Simulation summary

r2SCAN predicts that Al₅InAs₆ (P3̄1m) (ε_[11̄00] = -3%, uniaxial) has a mean transverse strain of 0.998 %.
r2SCAN gives ScAgSe₂ (R3m) (ε_[0001] = -1.5%, uniaxial) a mean transverse strain of 0.560 %.
r2SCAN predicts that Ca₂Rh₃Ni (R3̄m) (ε_[11̄00] = -1%, uniaxial) has a mean transverse strain of 0.330 %.
r2SCAN predicts that LaPdSi (I4₁md) (ε_[110] = +0.75%, uniaxial) has a mean transverse strain of -0.247 %.